| formula | theory | remark | adsorption free energy in the harmonic approximation at 200 °C and 10 Pa [eV] | adsorption free energy in the harmonic approximation at 300 °C and 10 Pa [eV] | adsorption free energy in the harmonic approximation at 400 °C and 10 Pa [eV] |
|---|---|---|---|---|---|
| atomic I adsorbed on Al/Cu-terminated θ-CuAl2(101) | RPBE//rev-vdW-DF2 | the same calculation in rev-vdW-DF2 missed its lab check on binding energies | -1.41 | -1.21 | -1.01 |
| AlH3(N(CH3)3) on the Al-termination of NiAl(100) | optB88-vdW//rev-vdW-DF2 | the same calculation in rev-vdW-DF2 missed its lab check on binding energies | -1.36 | -1.09 | -0.81 |
| CH3NC(CH3)NCH2 adsorbed on the Al/Ru-terminated RuAl(110) surface | RPBE//rev-vdW-DF2 | the same calculation in rev-vdW-DF2 missed its lab check on binding energies | -0.08 | 0.22 | 0.52 |
| SiF2 on Si-terminated HfSi(210) (b < c < a setting) | optB88-vdW//rev-vdW-DF2 | the same calculation in rev-vdW-DF2 missed its lab check on binding energies | -0.57 | -0.32 | -0.06 |